Formula  Space group  Functional  Density of states within about 0.4 eV of the Fermi level [states/eV per atom]  Spin polarisation near the Fermi level [%]  Largest spin moment on one atom [μB]
MnCo2Ga3  P4/mmm  PBEsol  0.523  -9.89  2.372